Computed values

Q: What does r²SCAN+rVV10 give for BaSr2As2 (P-3m1) (at 600 K)?
A: The frequency below which heat is carried (50%) is 40 cm-1 and the frequency below which heat is carried (90%) is 109 cm-1.

Task: estimate the r2SCAN meta-GGA result for Sc$_5$CuS$_8$ (F$\bar{4}$3m) (T/K = 600).
Answer: frequency below which heat is carried (50%) 43 cm-1 and frequency below which heat is carried (90%) 134 cm-1